Computed values

When ScInN2 [R3m, rhombohedral] is calculated with HSE06 hybrid DFT, the calculated smallest direct gap is 2.296 eV. When ScIn2AlN4 [R3m, rhombohedral] (-1% biaxial strain parallel to (0001)) is calculated with evGW0@r2SCAN, the calculated smallest direct gap is 2.784 eV.